Computed values

Formula  Case  Method  Remark  Log10 of the uptake rate on W(110) over that on Si3N4 (250 °C)
bare W(110) versus amorphous Si3N4 with surface densities of 4.3 nm⁻² NH2 and 4.3 nm⁻² NH  initial uptake of MoCl5 after the inhibitor methanesulfonic acid (100 Pa; a layer with a one-molecule gap in each cell wherever it stays), gas-phase precursor at a pressure of 10 Pa  transition-state theory on r²SCAN+rVV10 (no better than guessing on published processes)  this method missed its lab check on sticking probabilities; first steps on ideal surfaces, not a film's selectivity; one patch of a glass that a learned potential made; the slab has a lower form; this approach missed its lab check on selectivity; uptake on Si3N4 is rough  5.4